Calculated properties

Crystal; Space group; Case; Method; Remark; Result
tetragonal Pt4AuCu (110); P4/mmm, no. 123; 5.9 Å thin film; r2SCAN+SOC; -; density of states within about 0.2 eV of the Fermi level 1.145 states/eV per atom
rhombohedral Co5Pd3; R3m, no. 160; -; PBEsol; -; "density of states within about 0.2 eV of the Fermi level 1.053 states/eV per atom; spin polarisation near the Fermi level -66.61 %; largest spin moment on one atom 1.944 μB"
Ba3Rh; Cmcm; (110) surface, 12.2 Å film; PBEsol; -; density of states within about 0.2 eV of the Fermi level 0.993 states/eV per atom
trigonal Ti6N2O (10-10); P-31m, no. 162; 17.8 Å thin film; PBEsol; -; density of states within about 0.2 eV of the Fermi level 0.831 states/eV per atom
monoclinic AuAgSn2 (010); P21/m, no. 11; 4.3 Å thin film; BEEF-vdW; -; density of states within about 0.2 eV of the Fermi level 0.459 states/eV per atom
NbMnRuIr; F-43m; (110) surface, 4.4 Å film; r²SCAN; -; "density of states within about 0.2 eV of the Fermi level 0.826 states/eV per atom; spin polarisation near the Fermi level 12.13 %; largest spin moment on one atom 4.187 μB"
tetragonal Zr4Cu3; I4/mmm, no. 139; -; vdW-DF3-opt1; -; density of states within about 0.2 eV of the Fermi level 0.646 states/eV per atom
BaCuSn; C2/m; (110) surface, 16.6 Å film; optPBE-vdW; -; density of states within about 0.2 eV of the Fermi level 0.536 states/eV per atom
Y2Co2Ga; Cmmm; (100) surface, 5.6 Å film; r²SCAN; -; "density of states within about 0.2 eV of the Fermi level 0.565 states/eV per atom; spin polarisation near the Fermi level -16.47 %; largest spin moment on one atom 1.761 μB"
tetragonal Ni2HfGe2; I4/mmm, no. 139; -; r²SCAN; -; density of states within about 0.2 eV of the Fermi level 0.529 states/eV per atom
tetragonal Ti5In4Al; P4/mmm, no. 123; -; PBEsol; -; density of states within about 0.2 eV of the Fermi level 0.871 states/eV per atom
cubic ScAgZn2 (110); F-43m, no. 216; 4.5 Å thin film; HSE06; doubtful; density of states within about 0.2 eV of the Fermi level 0.366 states/eV per atom
orthorhombic Au6Sn3Bi (100); Cmc21, no. 36; 9.3 Å thin film; HISS; -; density of states within about 0.2 eV of the Fermi level 0.269 states/eV per atom
MnRuSe2; P-4m2; -; LDA; -; "density of states within about 0.2 eV of the Fermi level 0.561 states/eV per atom; mean Fermi velocity 3.253 10⁵ m/s; spin polarisation near the Fermi level -6.07 %; largest spin moment on one atom 2.682 μB"
Nb2VC2; -; film, in (001) orientation,, ca. 11 Å thick, in the ordered crystal's own setting, outermost V sites occupied by Cr; MS-B86bl; -; "density of states within about 0.2 eV of the Fermi level 0.475 states/eV per atom; spin polarisation near the Fermi level 19.97 %; largest spin moment on one atom 2.761 μB"
NbAu4Ag; P4/mmm; (110) surface, 8.1 Å film; r²SCAN; -; density of states within about 0.2 eV of the Fermi level 0.544 states/eV per atom